Simulation summary

hybrid DFT (HSE06) gives rutile SnO2 a calculated band gap Eg of 2.6 eV. In the lab, it shows a band gap of 3.6 eV (tetragonal).